First-principles data

Within r²SCAN+rVV10, PaOBrCl (space group R3m) is found to have a states at Fermi level with spin-orbit coupling of 0.15 per eV per atom. Within r2SCAN meta-GGA, ordered Hf0.5Zr0.5 (space group Pmma) is found to have a mean Bader basin volume (Hf) of 25.2 Å³ and a mean Bader basin volume (Zr) of 20.6 Å³. Hf2BSb (space group P63/mmc) was studied in r2SCAN meta-GGA, where its bulk modulus equals 132 GPa. Sc6Co2Ir (space group Immm) was studied in r2SCAN meta-GGA, where its states at Fermi level with spin-orbit coupling equals 0.75 per eV per atom and its cohesive energy with spin-orbit coupling equals 4.80 eV/atom. ordered Mg0.5Zn0.5Pd (space group P4/mmm) was studied in r2SCAN meta-GGA (remark: metallic, and in good metals electrons carry most of the heat), where its electronic thermal conductivity by Wiedemann Franz at 300 K equals 180 W/(m K), its bulk over shear modulus equals 2.40, its longitudinal sound speed equals 4.82 km/s, its transverse sound speed equals 2.49 km/s, its mean sound speed equals 2.79 km/s, its Debye temperature equals 338 K and its minimum lattice thermal conductivity equals 0.91 W/(m K). AlIr3La2 (space group R-3m) was studied in r2SCAN meta-GGA, where its electrons per atom (filled shells, La 5d) equals 2.3, its band centre from the Fermi level (filled shells, La 5d) equals -3.01 eV, its electrons per atom (filled shells, La 4f) equals 0.3, its band centre from the Fermi level (filled shells, La 4f) equals -2.13 eV, its electrons per atom (filled shells, Ir 5d) equals 8.0 and its band centre from the Fermi level (filled shells, Ir 5d) equals -2.63 eV. Ir4CoY2P3 (space group P-4m2) was studied in r2SCAN meta-GGA, where its states at the Fermi level equals 0.38 per eV per atom. Within r2SCAN meta-GGA, Ag4Ca2Ba3 (space group C2/m) is found to have a mean Bader basin volume (Ba) of 35.6 Å³, a mean Bader basin volume (Ca) of 22.7 Å³ and a mean Bader basin volume (Ag) of 42.0 Å³. Within r2SCAN meta-GGA, Zn2Y5Sb (space group I4/mcm) is found to have a mean Bader basin volume (Y) of 19.9 Å³, a mean Bader basin volume (Zn) of 32.2 Å³ and a mean Bader basin volume (Sb) of 43.3 Å³. InIrSr (space group C2/m) was studied in r2SCAN meta-GGA, where its permittivity at 633 nm (ε1) equals 4.6 and its permittivity at 633 nm (ε2) equals 18. ZrMg14Sc (space group P4/mmm) was studied in r2SCAN meta-GGA, where its permittivity at 633 nm (ε1) equals -19 and its permittivity at 633 nm (ε2) equals 21. VNbO4 (space group P21/c) was studied in r²SCAN+U shifted to the HSE06 gap, where its refractive index at long wavelengths equals 2.34, its electronic permittivity equals 5.50, its refractive index at 589 nm equals 2.49, its birefringence at long wavelengths equals 0.139, its birefringence at 589 nm equals 0.209 and its onset of direct absorption at 1 per μm equals 2.64 eV. Within r²SCAN+rVV10, PaTl2NaS4 (space group P2/m) is found to have a nearest neighbours (Pa–S) of 2.55 Å, a nearest neighbours (Na–S) of 2.81 Å and a nearest neighbours (Tl–S) of 3.11 Å. NbCoTe2 (space group P21/c) was studied in r²SCAN+rVV10, where its nearest neighbours (Co–Co) equals 2.50 Å, its nearest neighbours (Co–Te) equals 2.54 Å and its nearest neighbours (Co–Nb) equals 2.64 Å. Ti2ZnAl (space group P4/mmm) was studied in r2SCAN meta-GGA, where its bulk modulus equals 116 GPa. Within r2SCAN meta-GGA, AuCu4Sb (space group F-43m) is found to have a nearest neighbours (Cu–Cu) of 2.47 Å, a nearest neighbours (Cu–Au) of 2.91 Å and a nearest neighbours (Cu–Sb) of 2.91 Å.